Computed values

Crystal & Case & Functional & Result \\
\hline
gas-phase abstraction Rh(cod)Cp + CH3 → Rh(cyclo[CH2CH2CHCHCH2CHCHCH])Cp + CH4 & cod: 1,5-cyclooctadiene & ωB97X-D3(BJ) & Rh Hirshfeld charge (first product) 0.35 e; r(C–H) for the bond formed in the second product 1.10 Å; Mayer bond index for the C-H bond formed in the second product 1.00; Hirshfeld charge at the C center of the second product -0.17 e \\
the gas-phase abstraction Rh(acac)(cod) + OH → Rh(cyclo[CH2CH2CHCHCH2CHCHCH])(acac) + H2O & acac: acetylacetonate, cod: 1,5-cyclooctadiene & ωB97X-D3(BJ) & Rh Hirshfeld charge (first product) 0.35 e; r(O–H) for the bond formed in the second product 0.96 Å; Mayer bond index for the O-H bond formed in the second product 1.00; Hirshfeld charge at the O center of the second product -0.33 e \\
gas-phase abstraction Rh(cod)Cp + OH → Rh(cyclo[CH2CH2CHCHCH2CHCHCH])Cp + H2O & cod: 1,5-cyclooctadiene & ωB97X-D3(BJ) & Rh Hirshfeld charge (first product) 0.35 e; r(O–H) for the bond formed in the second product 0.96 Å; Mayer bond index for the O-H bond formed in the second product 1.00; Hirshfeld charge at the O center of the second product -0.33 e \\
formation of Rh(PF₃)₂ and HCl from RhCl(PF₃)₂ and a free H atom via gas-phase abstraction & - & ωB97X-D3(BJ) & Rh Hirshfeld charge (first product) 0.07 e; r(H–Cl) for the bond formed in the second product 1.28 Å; Mayer bond index for the H-Cl bond formed in the second product 0.99 \\